Calculated properties

Compound	Case	Functional	Remark	Result
bare (-111) surface of monoclinic ZrO2	surface O atom (bonded to 3 Zr, and to O of the adsorbate; 0.6 Å below the adsorbate-free surface's top heavy atom) beside adsorbed atomic O, coverage 0.75 per nm²	r²SCAN on r²SCAN+rVV10 geometries	less sure, as electrons probably drifted into a level that the hole pulls down	final-state Bader charge of O, including the core-hole charge -0.46 e
hydroxylated α-cristobalite SiO2(101) (single silanols, 4.9 OH/nm²)	surface O atom (bonded to Si, and to Mn of the adsorbate; 0.4 Å below the adsorbate-free surface's top heavy atom) beside the adsorbed product of the step O-Mn(EtCp)* + H2O → O-Mn(OH)* + EtCpH (earlier: Mn(EtCp)2 binds at O-H and loses EtCp as EtCpH), coverage 0.61 per nm²	r²SCAN on r²SCAN+rVV10 geometries	the product may have lower forms	ground-state Bader charge of O -1.51 e; final-state Bader charge of O, including the core-hole charge -0.85 e
bare monoclinic HfO2(-111)	surface O atom (bonded to Hf, and to Hf of the adsorbate; 0.6 Å above the adsorbate-free surface's top heavy atom) beside the adsorbed product of the step Hf(NMe2)3* → Hf(NMe2)2* + NMe2* (earlier: Hf(NMe2)4 dissociates at its bond to NMe2), coverage 0.76 per nm²	r²SCAN on r²SCAN+rVV10 geometries	the product may have lower forms	ground-state Bader charge of O -1.24 e; final-state Bader charge of O, including the core-hole charge -0.75 e